Calculated properties

r2SCAN gives Sc₂HfTe₄ in Cmmm, No. 65 ((001) plane strained biaxially by +2%, remaining dimensions unchanged) (remark: without LO-TO splitting) an ω_max(Γ) of 205 1/cm. HSE06 gives GaAlPAs in R3m, No. 160 (remark: without LO-TO splitting) an ω_max(Γ) of 430 1/cm. PBEsol predicts that Sn₄S₃Te in C2/m, No. 12 (remark: without LO-TO splitting) has an ω_max(Γ) of 196 1/cm. PBEsol predicts that Ba4Zn3HgAs4 in P1 (remark: without LO-TO splitting) has an ω_max(Γ) of 178 1/cm.